DFT results

formula & space group & system & functional & remark & result \\
\hline
MnPdCu$_{4}$ & F-43m & rhenium incorporated on the manganese sublattice (Re$_{\mathrm{Mn}}$), 1 in 4 & PBEsol+DMFT & - & largest lasting magnetic moment of any d shell in the paramagnetic regime 3.872 μ_B; largest instantaneous d-shell magnetic moment 3.958 μ_B \\
Mg3Y3Cu2Ga & P-62m & (10-10) surface, 6.4 Å film & HSE06 & - & work function φ 3.03 eV \\
ZrPt6Zn5 & Cmmm & (010) surface, 18.0 Å film & HSE06 & doubtful: it includes the strain energy of another functional's geometry & surface energy σ 1.72 J/m2 \\
Hf$_{6}$PtAl$_{2}$ & P-62m & cadmium incorporated on the aluminum sublattice (Cd$_{\mathrm{Al}}$), 1 in 6 & r2SCAN+SOC & - & electronic DOS in a window of about ±0.4 eV centered on the Fermi energy 0.846 states/eV per atom \\
MoCr$_{4}$Pt & F-43m & neutral hydrogen interstitial (H$_{\mathrm{i}}$), 24-atom cell, from the pure elements & PBEsol & - & defect formation energy 0.29 eV \\
La$_{2}$Pt$_{4}$ZnGa$_{3}$ & P-4m2 & neutral antisite platinum on the gallium sublattice (Pt$_{\mathrm{Ga}}$) (5-fold site), 30-atom cell, from the pure elements & r2SCAN+SOC & doubtful: it includes the strain energy of another functional's geometry & defect formation energy 0.58 eV \\
(110) NiSbO$_{2}$ surface & C222$_{1}$ & 8.8 Å film & PBEsol+U & - & VBM depth below vacuum 4.28 eV \\
Na$_{5}$InS$_{4}$ & P2$_{1}$/m & zinc incorporated on the indium sublattice (Zn$_{\mathrm{In}}$), 1 in 4 & r²SCAN & - & ΔE$_{sub}$ 1.75 eV \\
(100) Sr$_{2}$BeP$_{2}$ surface & Cmc2$_{1}$ & 3.9 Å film & r²SCAN & - & EA 2.46 eV \\
SrTiIr & P4/nmm & (100) surface, 10.7 Å film & SCAN+rVV10 & - & work function φ 3.22 eV \\
thiospinel CuCr$_{2}$S$_{4}$ & - & lithium incorporated on the copper sublattice (Li$_{\mathrm{Cu}}$), 1 in 4 & PBEsol & - & ΔE$_{sub}$ -1.03 eV \\
TaW$_{3}$S$_{8}$ & Imm2 & arsenic incorporated on the sulfur sublattice (As$_{\mathrm{S}}$) (site 4 of 4), 1 in 16 & r2SCAN+D3(BJ)-ATM & doubtful: it includes the strain energy of another functional's geometry & ΔE$_{sub}$ 2.32 eV \\